HSE06 gives an O vacancy near the interface between monoclinic ZrO2(001) and amorphous SiO2, ZrO2 on top (3.5 Å into the amorphous SiO2 from interface 2, at a site bonded to 2 Si) (remark: one site in one model; a nearby site is lower; a lower state of another sort isn't counted; includes a wider rearrangement of the stack; this method missed its lab check) an ε(+2/0) − E_VBM (monoclinic ZrO2) of 2.12 eV, a (+2/0) charge-state transition energy measured downward from the bottom of the monoclinic ZrO2 conduction band of 3.09 eV, a thermodynamic charge-state transition energy (+2/0) measured from the valence band top of amorphous SiO2 of 2.73 eV and a (+2/0) charge transition level below the CBM of amorphous SiO2 of 4.74 eV.